Simulation summary

Formula	Case	Method	Remark	Result
amorphous gallium zinc oxide with an atomic Ga:Zn ratio of 1:2	Zn atom (bonded to 4 O; 3.75 Å from the defect) at an O vacancy (charge 0; the missing O was bonded to 2 Ga and 1 Zn; nearest metals Zn at 1.5 Å, Ga at 1.9 Å, Ga at 2.4 Å, Zn at 3.2 Å and Zn at 3.4 Å)	HSE06 on r²SCAN geometries	such values missed their lab check; a learned potential made the glass	C_Q(⁶⁷Zn) 32.2 MHz
amorphous indium zinc oxide with an atomic In:Zn ratio of 1:5	Zn atom (neighbours O at 1.89 and 1.98 Å; H at 1.66 and 1.80 Å; nearest metal Zn at 2.72 Å; 1.66 Å from the defect) at an O vacancy holding two H (charge 0; as two H on metals; the missing O was bonded to 4 Zn; nearest metals Zn at 1.7 Å, Zn at 2.0 Å, Zn at 2.1 Å, Zn at 2.6 Å and In at 3.1 Å)	HSE06 on r²SCAN geometries	such values missed their lab check; a learned potential made the glass	C_Q(⁶⁷Zn) -27.9 MHz; asymmetry parameter η of the electric field gradient tensor 0.86
amorphous In-Zn oxide (In:Zn = 1:2)	Zn atom (bonded to 4 O; 3.22 Å from the defect) at an O vacancy (charge 0; the missing O was bonded to 3 Zn; nearest metals Zn at 1.5 Å, Zn at 1.7 Å, Zn at 1.7 Å, Zn at 2.9 Å and Zn at 3.2 Å)	HSE06 on r²SCAN geometries	such values missed their lab check; a learned potential made the glass	C_Q(⁶⁷Zn) 31.3 MHz
amorphous gallium zinc oxide with an atomic Ga:Zn ratio of 1:5	Zn atom (bonded to 4 O; 2.37 Å from the defect) at interstitial H (charge -1; as H on metal; nearest metals Zn at 1.7 Å, Zn at 2.0 Å, Zn at 2.4 Å, Zn at 2.5 Å and Zn at 2.9 Å)	r²SCAN	such values missed their lab check; a learned potential made the glass; usually not the lowest form at this charge; the sign means little, as η is near 1	C_Q(⁶⁷Zn) 22.6 MHz; asymmetry parameter η of the electric field gradient tensor 0.97
amorphous gallium zinc oxide with an atomic Ga:Zn ratio of 2:1	Zn atom (bonded to 4 O; 1.69 Å from the defect) at an O vacancy (charge +2; the missing O was bonded to 2 Ga and 1 Zn; nearest metals Zn at 1.7 Å, Ga at 2.2 Å, Ga at 2.6 Å, Ga at 3.1 Å and Zn at 3.1 Å)	LAK on r²SCAN geometries	such values missed their lab check; a learned potential made the glass; includes a lasting rearrangement of the glass	C_Q(⁶⁷Zn) -14.4 MHz
amorphous indium gallium zinc oxide with an atomic ratio of In:Ga:Zn = 2:1:3	Zn atom (bonded to 4 O at 1.93 to 2.10 Å), quenched, defect-free, sample ID 3	LAK on r²SCAN geometries	such values missed their lab check; a learned potential made the glass	C_Q(⁶⁷Zn) 18.7 MHz
amorphous gallium zinc oxide with an atomic Ga:Zn ratio of 1:1	Zn atom (bonded to 4 O; 2.52 Å from the defect) at interstitial H (charge -1; as a hydroxyl; nearest metals Zn at 2.4 Å, Zn at 2.5 Å, Ga at 2.6 Å, Ga at 2.7 Å and Zn at 2.7 Å)	LAK on r²SCAN geometries	such values missed their lab check; a learned potential made the glass; metals trap two of the electrons; includes a lasting rearrangement of the glass	C_Q(⁶⁷Zn) -26.6 MHz
amorphous In-Ga-Zn oxide (In:Ga:Zn = 1:3:6)	Zn atom (bonded to 4 O and 1 H; to 4 O without the defect; 1.87 Å from the defect) at an O vacancy holding one H (charge -1; as H on metal; the missing O was bonded to 2 Ga and 1 Zn; nearest metals Ga at 1.7 Å, Zn at 1.9 Å, Ga at 2.5 Å, Zn at 3.2 Å and Ga at 3.3 Å)	LAK on r²SCAN geometries	such values missed their lab check; a learned potential made the glass; it may ionize in a larger cell; metals trap two of the electrons, and in HSE06 such forms are almost never as stable as charge +1	C_Q(⁶⁷Zn) -25.5 MHz
amorphous indium zinc oxide with an atomic In:Zn ratio of 1:3	Zn atom (bonded to 5 O at 2.02 to 2.14 Å), quenched, defect-free, sample ID 5	LAK on r²SCAN geometries	such values missed their lab check; a learned potential made the glass; the sign means little, as η is near 1	C_Q(⁶⁷Zn) -14.7 MHz
amorphous Ga-Zn oxide (Ga:Zn = 5:1)	Zn atom (bonded to 4 O; 3.55 Å from the defect) at an O vacancy with one H 3.9 Å away (charge +1; as H on metal; the missing O was bonded to 3 Ga; the metals nearest to the vacant site are Ga at 1.8 Å, Ga at 2.1 Å, Ga at 2.4 Å, Ga at 2.9 Å and Ga at 3.2 Å)	r²SCAN	such values missed their lab check; a learned potential made the glass	C_Q(⁶⁷Zn) -27.7 MHz; asymmetry parameter η of the electric field gradient tensor 0.82
amorphous indium gallium zinc oxide with an atomic ratio of In:Ga:Zn = 1:3:2	Zn atom (bonded to 4 O; 2.66 Å from the defect) at interstitial H (charge -1; as a hydroxyl; nearest metals Zn at 2.7 Å, Ga at 2.7 Å, Ga at 2.9 Å, In at 2.9 Å and Ga at 3.2 Å)	HSE06 on r²SCAN geometries	such values missed their lab check; a learned potential made the glass; metals trap two of the electrons, and in HSE06 such forms are almost never as stable as charge +1	C_Q(⁶⁷Zn) -16.3 MHz
amorphous indium zinc oxide with an atomic In:Zn ratio of 2:1	Zn atom (bonded to 4 O; to 5 O without the defect; 3.89 Å from the defect) at interstitial H (charge +1; as a hydroxyl; nearest metals In at 2.6 Å, In at 2.7 Å, In at 2.8 Å, In at 2.9 Å and In at 3.0 Å)	HSE06 on r²SCAN geometries	such values missed their lab check; a learned potential made the glass	C_Q(⁶⁷Zn) -21.1 MHz
amorphous indium gallium zinc oxide with an atomic ratio of In:Ga:Zn = 1:1:4	Zn atom (bonded to 4 O; 1.94 Å from the defect) at an O vacancy (charge +2; the missing O was bonded to 1 In and 2 Zn; nearest metals Zn at 1.9 Å, Zn at 2.2 Å, Zn at 2.6 Å, In at 3.0 Å and In at 3.4 Å)	HSE06 on r²SCAN geometries	such values missed their lab check; a learned potential made the glass	C_Q(⁶⁷Zn) 44.7 MHz
amorphous In-Ga-Zn oxide (In:Ga:Zn = 1:4:1)	Zn atom (bonded to 4 O at 1.94 to 2.10 Å), defect-free, quenched sample 8	LAK on r²SCAN geometries	such values missed their lab check; a learned potential made the glass	C_Q(⁶⁷Zn) 22.2 MHz
amorphous indium zinc oxide with an atomic In:Zn ratio of 1:1	Zn atom (bonded to 4 O at 1.95 to 2.00 Å) (the higher in coupling of 2 such), quenched, defect-free, sample ID 7	r²SCAN with semicore states	such values missed their lab check; a learned potential made the glass	C_Q(⁶⁷Zn) 18.1 MHz